Computed values

Ni2RuAl4 [R3m] by GGA-PBEsol → theoretical electronic band gap 0.00 eV
TiMoTaC3 [P3m1], -3% uniaxial strain along [0001] by LDA → theoretical electronic band gap 0.00 eV
Ba2SrIn2As4 [C2/m] by TASK → theoretical electronic band gap 0.86 eV
LuCuO2 [R-3m] by HISS+SOC → theoretical electronic band gap 4.57 eV
HfGeO4 [Cmmm] by PBE0 → theoretical electronic band gap 3.95 eV
Ir2CoAl2 [I4/mmm] by HSE → theoretical electronic band gap 0.00 eV
C38H52N2S2 [P-1] by HSE06+D3 → theoretical electronic band gap 2.57 eV
Sr2Ta2O7 [Cmc21], +1.5% uniaxial strain along [010], other dimensions held by SCAN → theoretical electronic band gap 3.35 eV [measured: unstrained Sr2Ta2O7 (Cmcm): band gap = 4.5 eV]
SmNi2Sb2 [I4/mmm] by PBEsol+DMFT (remark: not the ground state; 4f levels left out) → theoretical electronic band gap 0.00 eV
LiCoC4O4 [I-4m2] by r²SCAN → theoretical electronic band gap 3.44 eV
La6GePb2 [Amm2], lattice parameters set to La6GeSb2 values by LDA → theoretical electronic band gap 0.00 eV
K2SnSeTe [P21/m], uniaxial strain ∥ [010]: +0.75% by HSE → theoretical electronic band gap 1.23 eV
COTe [R3m], +2% uniaxial strain along [11-20], other dimensions held by HSE06+D3 → theoretical electronic band gap 4.02 eV
Rb3KZn2Pb2 [Pm], on the lattice of Rb3KCd2Pb2 by WC → theoretical electronic band gap 0.00 eV
TlGeBiI6 [P312] by B1WC → theoretical electronic band gap 2.56 eV
C2H8N4O3 [P21/c] by HSE06+D3(BJ) → theoretical electronic band gap 7.00 eV